Computed values

rev-vdW-DF2//r²SCAN+rVV10 run on SiHCl3 on suspended monolayer hexagonal BN, adsorbed as the whole molecule, 0.74 per square nanometre (remark: not checked against measurements) finished: adsorption energy E_ads (negative = exothermic) = -0.34 eV
RPBE//rev-vdW-DF2 run on WO2Cl2 adsorbed on the silicon-terminated (112) face of tetragonal WSi2 already covered with 8.0 chlorine atoms per square nanometer, surface cell area 1.24 nm² (remark: the same calculation in rev-vdW-DF2 missed its lab check on clean surfaces; the surface itself rearranges; the layer rearranges into a higher form than its reference, and a lower one may exist; an adsorbed state may be short-lived; the layer has a lower arrangement that the search missed; may include a further rebuilding of the surface) finished: E_ads (negative if bound) = 2.18 eV
RPBE-D3//r²SCAN+rVV10 run on acetic acid adsorbed on bare β-Si3N4(10-10), adsorbed as the whole molecule, 0.76 per square nanometre (remark: not checked against measurements; at best metastable, as a reacted form is lower in r2SCAN+rVV10; a bond of the surface opens) finished: adsorption energy E_ads (negative = exothermic) = -2.42 eV
r²SCAN+rVV10//rev-vdW-DF2 run on CH3CCH adsorbed on Al/Cu-terminated θ-CuAl2(101) (remark: the same calculation in rev-vdW-DF2 missed its lab check) finished: E_ads (negative if bound) = -2.13 eV, ΔE_form (ref. CH4(g) and H2(g)) = 3.18 eV
HSE06-D3//r²SCAN+rVV10 run on Zr(NEtMe)4 adsorbed on bare In0.5Ga0.5As(110), adsorbed as the whole molecule, 0.51 per square nanometre (remark: the same calculation in r2SCAN+rVV10 missed its lab check; the alloy is an ordered stand-in) finished: adsorption energy E_ads (negative = exothermic) = -2.33 eV
rev-vdW-DF2 run on CH3 adsorbed on Ni-terminated δ-Ni2Si(100) (axes b < a < c) precovered with 22.9 Ni per nm², surface cell area 1.05 nm² (remark: this method missed its lab check on clean surfaces) finished: E_ads (negative if bound) = -2.40 eV, weakening of adsorption relative to the clean surface (positive if weaker) = -0.22 eV
optB88-vdW//rev-vdW-DF2 run on Al(C2H5)2(hfac) adsorbed on Al/Cu-terminated η2-CuAl(001) (axes b < c < a), hfac: hexafluoroacetylacetonate (remark: the same calculation in rev-vdW-DF2 missed its lab check) finished: E_ads (negative if bound) = -3.16 eV, formation energy relative to Al(s), CH4(g), H2O(g), HF(g) and H2(g) = 7.03 eV
optB88-vdW//rev-vdW-DF2 run on CH3OH adsorbed on Rh(111) precovered with 1.9 (EtCp) per nm², 1.57 nm² cell (remark: the same calculation in rev-vdW-DF2 missed its lab check on clean surfaces) finished: E_ads (negative if bound) = -0.69 eV
optB88-vdW//rev-vdW-DF2 run on AlCl3 adsorbed on the Al/Ni-terminated (110) surface of NiAl at an acetylacetonate precoverage of 2.4 nm⁻², 1.64 nm² cell, acac: acetylacetonate (remark: the same calculation in rev-vdW-DF2 missed its lab check on clean surfaces) finished: E_ads (negative if bound) = -1.90 eV
HSE06-D3//r²SCAN+rVV10 run on Si(OEt)4 adsorbed on Ge(100)-(2×1), with one OH and one H on each dimer, and every OH on the same side of the row, coverage 0.78 per nm², intact (remark: not checked against measurements) finished: adsorption energy E_ads (negative = exothermic) = -1.08 eV
RPBE//rev-vdW-DF2 run on Ni(iPr-dad)2 adsorbed on Ni/Si-terminated NiSi(111) precovered with 1.3 N(CH3)2 per nm², 1.54 nm² cell, iPr-dad: 1,4-diisopropyl-1,4-diazabutadiene (remark: the same calculation in rev-vdW-DF2 missed its lab check on clean surfaces) finished: E_ads (negative if bound) = 0.63 eV, weakening of adsorption relative to the clean surface (positive if weaker) = -0.26 eV
RPBE-D3//r²SCAN+rVV10 run on GaEt3 adsorbed on hydroxylated monoclinic HfO2(001), with 7.6 bridging OH per nm², adsorbed as the whole molecule, 0.95 per square nanometre (remark: not checked against measurements) finished: adsorption energy E_ads (negative = exothermic) = -1.07 eV
rev-vdW-DF2 run on W(CO)6 on clean Ni(111), adsorbed as the whole molecule, 1.20 per square nanometre (remark: the same calculation in r2SCAN+rVV10 missed its lab check; at best metastable, as a reacted form is lower in r2SCAN+rVV10) finished: adsorption energy E_ads (negative = exothermic) = -2.26 eV
HSE06-D3//r²SCAN+rVV10 run on adsorbed C2H4 on a bare β-Ga2O3 (010) surface, adsorbed as the whole molecule, 0.73 per square nanometre (remark: the surface is metastable, as it has a lower form; a bond of the surface opens) finished: adsorption energy E_ads (negative = exothermic) = -2.09 eV
r²SCAN+rVV10 run on SiMe4 adsorbed on Si(111), with one Cl on each top Si atom, adsorbed as the whole molecule, 0.87 per square nanometre (remark: not checked against measurements) finished: adsorption energy E_ads (negative = exothermic) = -0.29 eV
HSE06-D3//r²SCAN+rVV10 run on MoF6 on hydroxyl-covered wurtzite ZnO(0001), bridging OH density 5.6 nm⁻², adsorbed as the whole molecule, 0.92 per square nanometre (remark: not checked against measurements; partly dissociated, with a bond stretched by over 18%; the slab has an unscreened polarization field; a bond of the surface opens) finished: adsorption energy E_ads (negative = exothermic) = -3.25 eV
rev-vdW-DF2 run on CH3OH on O-precovered Ru(0001) (5.9 O/nm²), surface cell area 1.02 nm² (remark: this method missed its lab check on clean surfaces) finished: E_ads (negative if bound) = -1.03 eV, weakening of adsorption relative to the clean surface (positive if weaker) = -0.27 eV
rev-vdW-DF2 run on SiHCl3 on EtCp-covered Co/Si-terminated CoSi(100) (1.9 EtCp per nm²), surface cell area 1.56 nm² (remark: this method missed its lab check on clean surfaces; it may split as it lands) finished: E_ads (negative if bound) = -0.60 eV
optB88-vdW//rev-vdW-DF2 run on Al(CH3)3 on Al/Rh-terminated RhAl(110) with 5.9 preadsorbed Cl atoms/nm², surface cell area 1.01 nm² (remark: the same calculation in rev-vdW-DF2 missed its lab check on clean surfaces; the layer rearranges into a higher form than its reference, and a lower one may exist) finished: E_ads (negative if bound) = -0.85 eV, weakening of adsorption relative to the clean surface (positive if weaker) = 0.57 eV
RPBE//rev-vdW-DF2 run on Si(CH3)3(OC(CH3)(CHC(CH3)(O)))/Pt(111) adsorption system (remark: the same calculation in rev-vdW-DF2 missed its lab check) finished: E_ads (negative if bound) = 0.43 eV, formation energy relative to CH4(g), H2O(g), SiH4(g) and H2(g) = 7.50 eV
RPBE-D3//r²SCAN+rVV10 run on W(CO)6 adsorbed on bare hexagonal La2O3(0001), coverage 0.83 per nm², intact (remark: not checked against measurements) finished: adsorption energy E_ads (negative = exothermic) = -0.26 eV
rev-vdW-DF2//r²SCAN+rVV10 run on WCl5 adsorbed on Si0.5Ge0.5(100)-(2×1), with one Cl on each dimer atom, coverage 0.82 per nm², intact (remark: not checked against measurements; one random arrangement of the alloy) finished: adsorption energy E_ads (negative = exothermic) = -0.35 eV
RPBE//rev-vdW-DF2 run on TiI4 adsorbed on Al-terminated γ-TiAl(110) precovered with 8.8 H per nm², 1.37 nm² cell (remark: the same calculation in rev-vdW-DF2 missed its lab check on clean surfaces) finished: E_ads (negative if bound) = -1.54 eV
optB88-vdW//rev-vdW-DF2 run on MoO2(acac)2 adsorbed on Mo(110) precovered with 1.1 acac per nm², 1.75 nm² cell, acac: acetylacetonate (remark: the same calculation in rev-vdW-DF2 missed its lab check on clean surfaces; the program warned about an electronic state; the search may have missed a lower arrangement of the layer) finished: E_ads (negative if bound) = -6.22 eV